| Compound | Space group | System | Functional | Result |
|---|---|---|---|---|
| SnGeTe2 | R3m | temperature: 300 | r²SCAN | r2SCAN Boltzmann-transport lattice thermal conductivity κ_l along the best-conducting direction at room temperature 1.83 W m⁻¹ K⁻¹; average LTC at room temperature excluding isotope scattering, from r2SCAN Boltzmann transport calculations 1.56 W m⁻¹ K⁻¹; r2SCAN BTE 4ph share of heat-carrying phonon scattering at room temperature 16.8 %; MFP below which phonons contribute 50% of κ_lat at room temperature (r²SCAN, BTE) 7.2 nm; κ_L along a at room temperature (BTE, r2SCAN) 1.83 W m⁻¹ K⁻¹; r2SCAN lattice thermal conductivity κ_L in the b direction at room temperature from the phonon Boltzmann equation 1.83 W m⁻¹ K⁻¹ |
| copper silver tin phosphide Cu2AgSnP7 | #2 | - | r²SCAN | r2SCAN Boltzmann-transport lattice thermal conductivity κ_l along the best-conducting direction at room temperature 1.99 W m⁻¹ K⁻¹ |